First-principles data

NiAl (110)/ZrC (100) interface / r2SCAN+rVV10 / work of separation: 2.16 J/m² / shortest distance across: 1.96 Å / contact potential: 0.74 eV
NiAl(110) on N-ended TaN(11−21) (ε-TaN structure) / r2SCAN+rVV10 / work of separation: 2.72 J/m² / work of adhesion (at most twice the metal's surface energy): 2.72 J/m² / contact angle: 69 degrees / spacing: 1.44 Å
amorphous Al0.5Ta0.5O1.45N0.36 on 4H-SiC / dielectric-dependent PBE0 (remark: a learned potential made the glass) / theoretical insulator gap: 4.768 eV
film of Cr (110) on SnO (001) / r2SCAN+rVV10 (remark: this method failed its lab check) / work of separation: 1.74 J/m² / work of adhesion (at most twice the metal's surface energy): 1.74 J/m² / contact angle: 116 degrees
K2Te (110)/LiC (101) heterointerface / r2SCAN+rVV10 with HSE06 band edges / valence offset (film less substrate): 2.09 eV / conduction offset (film less substrate): 0.23 eV
amorphous Mg0.6Y0.4O1.2 on GaN / dielectric-dependent PBE0 (remark: a learned potential made the glass) / theoretical insulator gap: 5.739 eV
La occupying the Si site at the SiO2/Si(111) boundary, abrupt model, 1.95×10¹⁴ per cm² / HSE06 (remark: energies inside the insulator are largely the cost of charging the slab; a lone dopant may differ; an idealized interface; this method failed its lab check) / energy relative to the main interface site (in place of Si, in the interior of Si): 1.49 eV / energy relative to the main interface site (in place of Si, in the interface): 0.00 eV
ScGa on InP(001) / r2SCAN with HSE06 band edges (remark: this method failed its lab check) / electron barrier: 0.22 eV / hole barrier: 1.12 eV